Simulation summary

Within MS1, InAl$_8$(100) surface in I4/mmm, #139 (17.6 Å thick film) (remark: doubtful: it includes the strain energy of another functional's geometry) is found to have a surface energy γ of 0.96 J/m².

The (11-20) surface of Mn4AuC2As in P-6m2 (5.9 Å film) was studied in r2SCAN meta-GGA, where its surface energy γ equals 1.49 J/m².

Zr$_4$CoGa(110) surface in P4/mcc, #124 (9.2 Å thick film) was studied in DFT (PBEsol), where its surface energy γ equals 1.88 J/m².

MgNi$_2$P$_2$(100) surface in I4/mmm, #139 (11.5 Å thick film) was studied in r2SCAN meta-GGA, where its surface energy γ equals 1.16 J/m².

Within HSEsol, TiWP$_2$(10$\bar{1}$0) surface in P$\bar{3}$m1, #164 (11.0 Å thick film) (remark: doubtful: it includes the strain energy of another functional's geometry) is found to have a surface energy γ of 1.99 J/m².

Ta$_2$WMoC$_4$(11$\bar{2}$0) surface in P3m1, #156 (7.4 Å thick film) was studied in r2SCAN meta-GGA, where its surface energy γ equals 3.18 J/m².

PtAgCu$_2$(11$\bar{2}$0) surface in R$\bar{3}$m, #166 (5.4 Å thick film) was studied in EAM (force field), where its surface energy γ equals 1.85 J/m².

CoNiZnGe(110) surface in F$\bar{4}$3m, #216 (6.0 Å thick film) was studied in HSE06 hybrid DFT (remark: doubtful: it includes the strain energy of another functional's geometry), where its surface energy γ equals 1.24 J/m².

LiMgH$_3$(11$\bar{2}$0) surface in R$\bar{3}$, #148 (5.0 Å thick film) was studied in r2SCAN meta-GGA, where its surface energy γ equals 0.61 J/m².

Within HSE06 hybrid DFT, the (010) surface of Pb3CdSSe3 in Cm (8.4 Å film) is found to have a surface energy γ of 0.19 J/m².

Within CHGNet 0.3.0 (machine-learned potential), the (010) surface of ScGaN2 in Cm (6.7 Å film) is found to have a surface energy γ of 0.85 J/m².

Rb$_4$SeTe(11$\bar{2}$0) surface in R$\bar{3}$m, #166 (5.8 Å thick film) was studied in DFT (PBEsol), where its surface energy γ equals 0.19 J/m².

The (100) surface of CoGe2 in C2/m (10.8 Å film) was studied in HISS (remark: doubtful: it includes the strain energy of another functional's geometry), where its surface energy γ equals 1.24 J/m².

Within MS0, Ga$_2$AlAsTe$_3$(010) surface in Cm, #8 (8.2 Å thick film) (remark: doubtful: it includes the strain energy of another functional's geometry) is found to have a surface energy γ of 0.34 J/m².

Within PET-OMat-S (machine-learned potential), the (010) surface of MgCd3HgTe5 in Cm (6.9 Å film) is found to have a surface energy γ of 0.21 J/m².

Mg$_2$Cd$_3$Te$_5$(100) surface in C2, #5 (5.1 Å thick film) was studied in DFT (PBEsol), where its surface energy γ equals 0.45 J/m².

Within PET-MAD-S 1.6 (machine-learned potential), the (10-10) Fr2ThI6 surface in No. 164 (14.5 Å slab) is found to have a surface energy γ of 0.09 J/m².

Within DFT (PBEsol), AgZn$_2$GaO$_4$(100) surface in I$\bar{4}$2m, #121 (7.2 Å thick film) is found to have a surface energy γ of 1.22 J/m².

The (010) surface of Ca2PdAu in P21/m (8.9 Å film) was studied in MS0 (remark: doubtful: it includes the strain energy of another functional's geometry), where its surface energy γ equals 0.87 J/m².

TaIrZn$_2$(100) surface in I$\bar{4}$m2, #119 (4.2 Å thick film) was studied in HSEsol (remark: doubtful: it includes the strain energy of another functional's geometry), where its surface energy γ equals 2.05 J/m².

SrGa$_6$(101) surface in P4/nbm, #125 (11.9 Å thick film) was studied in HSE06 hybrid DFT (remark: doubtful: it includes the strain energy of another functional's geometry), where its surface energy γ equals 0.73 J/m².

Within MACE-MPA-0 (machine-learned potential), VFeSb(11$\bar{2}$0) surface in P6$_3$/mmc, #194 (6.5 Å thick film) is found to have a surface energy γ of 0.91 J/m².

Within PET-OMAD-S (machine-learned potential), Au$_2$AgIn(100) surface in I$\bar{4}$m2, #119 (8.2 Å thick film) is found to have a surface energy γ of 1.03 J/m².

Within HSE06 hybrid DFT, Y$_5$Sc$_4$In$_4$(101) surface in I4/m, #87 (13.2 Å thick film) (remark: doubtful: it includes the strain energy of another functional's geometry) is found to have a surface energy γ of 1.30 J/m².

BaAuAl$_2$Ge(100) surface in I4mm, #107 (13.3 Å thick film) was studied in SOGGA (remark: doubtful: it includes the strain energy of another functional's geometry), where its surface energy γ equals 0.99 J/m².

Within HSE06 hybrid DFT, the (11-20) surface of TaNb2WC4 in R3m (7.8 Å film) (remark: doubtful: it includes the strain energy of another functional's geometry) is found to have a surface energy γ of 3.18 J/m².

Within HSE06 hybrid DFT, MgLa$_2$MnO$_6$(11$\bar{2}$0) surface in R$\bar{3}$, #148 (8.2 Å thick film) is found to have a surface energy γ of 1.20 J/m².

Within mBEEF, KLi$_2$SbSe$_4$(100) surface in I$\bar{4}$2m, #121 (10.5 Å thick film) (remark: doubtful: it includes the strain energy of another functional's geometry) is found to have a surface energy γ of 0.24 J/m².

The (001) surface of AuAg in Pmma (5.0 Å film) was studied in r2SCAN meta-GGA, where its surface energy γ equals 0.81 J/m².

Within HSE06 hybrid DFT, ScAlGe(100) surface in Cmcm, #63 (5.9 Å thick film) (remark: doubtful: it includes the strain energy of another functional's geometry) is found to have a surface energy γ of 1.35 J/m².

Within DFT (PBEsol), Mg$_4$Rh$_3$Cu(100) surface in I4/mmm, #139 (6.6 Å thick film) is found to have a surface energy γ of 1.62 J/m².

Within DFT (PBEsol), the (100) surface of ScZr2Au6 in C2/m (6.5 Å film) is found to have a surface energy γ of 2.01 J/m².